DFT results

When 6-atom Bi cluster on H-passivated Si(111) with one H per surface Si atom (most stable structure located, not reacted with the substrate) is calculated with r2SCAN+rVV10 (remark: this method missed its lab check; rests on an intact structure that is metastable against reacting with the surface), the binding energy per atom against isolated adatoms (positive if bound) is 1.86 eV.

We ran rev-vdW-DF2 on Cu_3 on clean monoclinic HfO<sub>2</sub>(-111) (most stable structure located, not reacted with the substrate) (remark: the same calculation in r2SCAN+rVV10 missed its lab check) and found that its binding energy per atom against isolated adatoms (positive if bound) is 0.86 eV, its energy to detach one atom as an isolated adatom is 0.79 eV, its energy per atom relative to the bulk metal is 1.47 eV and its binding energy per atom against free atoms (positive if bound) is 2.13 eV.

We ran GGA-PBEsol on a supported Cu4 cluster on SiO<sub>2</sub>(101) in the α-cristobalite phase (NH<sub>2</sub> density 4.9 nm⁻²) (most stable structure located, not reacted with the substrate) (remark: the same calculation in r2SCAN+rVV10 missed its lab check; may include a change of the surface itself; the surface is metastable, as it has a lower form; the flat form isn't level) and found that its binding energy per atom against isolated adatoms (positive if bound) is 1.26 eV, its energy to detach one atom as an isolated adatom is 1.89 eV, its energy per atom relative to the bulk metal is 1.76 eV, its binding energy per atom against free atoms (positive if bound) is 2.32 eV and its energy to split into adsorbed clusters of 2 and 2 atoms is 1.17 eV.

When monolayer MoSe<sub>2</sub> with an adsorbed Cu_5 cluster (most stable structure located, not reacted with the substrate) is calculated with GGA-PBEsol (remark: the same calculation in r2SCAN+rVV10 missed its lab check), the binding energy per atom against isolated adatoms (positive if bound) is 0.82 eV, the energy to detach one atom as an isolated adatom is 1.32 eV, the energy per atom relative to the bulk metal is 1.63 eV, the binding energy per atom against free atoms (positive if bound) is 2.45 eV and the energy to split into adsorbed clusters of 3 and 2 atoms is 1.67 eV.

We ran HSE06+D3(BJ)//r2SCAN+rVV10 on an adsorbed gold cluster of 6 atoms on clean MgO(100) (most stable structure located, not reacted with the substrate) (remark: the same calculation in r2SCAN+rVV10 missed its lab check; a larger cell may hold a lower, longer shape; the flat form isn't level) and found that its binding energy per atom against isolated adatoms (positive if bound) is 1.23 eV, its binding energy per atom against free atoms (positive if bound) is 2.38 eV and its energy to split into adsorbed clusters of 4 and 2 atoms is 1.28 eV.

We ran r2SCAN+rVV10 on a 6-atom Au cluster on Ti(0001) (lowest form found, unreacted with the surface) (remark: this method missed its lab check; the slab's magnetism may be an artefact) and found that its binding energy per atom against isolated adatoms (positive if bound) is 0.12 eV, its energy to detach one atom as an isolated adatom is 0.14 eV, its energy per atom relative to the bulk metal is -0.73 eV, its binding energy per atom against free atoms (positive if bound) is 4.55 eV, its energy to split into adsorbed clusters of 4 and 2 atoms is 0.19 eV and its energy to split into adsorbed clusters of 3 and 3 atoms is 0.19 eV.

We ran rev-vdW-DF2 on the Ag_2 cluster on a 1T-HfS<sub>2</sub> monolayer (most stable structure located, not reacted with the substrate) (remark: the same calculation in r2SCAN+rVV10 missed its lab check) and found that its binding energy per atom against isolated adatoms (positive if bound) is 0.00 eV, its energy to detach one atom as an isolated adatom is -0.01 eV, its energy per atom relative to the bulk metal is 1.46 eV and its binding energy per atom against free atoms (positive if bound) is 1.31 eV.

When an adsorbed molybdenum cluster of 5 atoms on clean TaC(100) (most stable structure located, not reacted with the substrate) is calculated with r2SCAN+rVV10 (remark: this method missed its lab check), the binding energy per atom against isolated adatoms (positive if bound) is 1.55 eV, the energy to detach one atom as an isolated adatom is 1.29 eV, the energy per atom relative to the bulk metal is 1.44 eV, the binding energy per atom against free atoms (positive if bound) is 4.55 eV and the energy to split into adsorbed clusters of 3 and 2 atoms is 2.47 eV.

When an adsorbed tungsten cluster of 3 atoms on clean AlN(10-10) (most stable structure located, not reacted with the substrate) is calculated with r2SCAN+rVV10 (remark: this method missed its lab check), the binding energy per atom against isolated adatoms (positive if bound) is 1.87 eV, the energy to detach one atom as an isolated adatom is 2.68 eV, the energy per atom relative to the bulk metal is 3.20 eV and the binding energy per atom against free atoms (positive if bound) is 5.15 eV.

We ran r2SCAN+rVV10 on monolayer MoS<sub>2</sub> with an adsorbed Ti_3 cluster (most stable structure located, not reacted with the substrate) (remark: this method missed its lab check; rests on an intact structure that is metastable against reacting with the surface) and found that its binding energy per atom against isolated adatoms (positive if bound) is 1.11 eV, its energy to detach one atom as an isolated adatom is 2.40 eV, its energy per atom relative to the bulk metal is 1.35 eV and its binding energy per atom against free atoms (positive if bound) is 3.53 eV.

When Cu_3 supported on Ge(100)(2×1)-H, two H per dimer (one on each dimer atom) (most stable structure located, not reacted with the substrate) is calculated with rev-vdW-DF2 (remark: the same calculation in r2SCAN+rVV10 missed its lab check; an atom lies within the surface; includes the cost of raising sunken adatoms to the surface; rests on an intact structure that is metastable against reacting with the surface; the flat form isn't level), the binding energy per atom against isolated adatoms (positive if bound) is 0.56 eV and the energy to detach one atom as an isolated adatom is 0.85 eV.

When a 5-atom Ni cluster on bare W-terminated WC(0001) (most stable structure located, not reacted with the substrate) is calculated with RPBE (remark: the same calculation in r2SCAN+rVV10 missed its lab check), the binding energy per atom against isolated adatoms (positive if bound) is 0.16 eV, the energy to detach one atom as an isolated adatom is 0.31 eV, the energy per atom relative to the bulk metal is -0.14 eV, the binding energy per atom against free atoms (positive if bound) is 4.27 eV and the energy to split into adsorbed clusters of 3 and 2 atoms is 0.39 eV.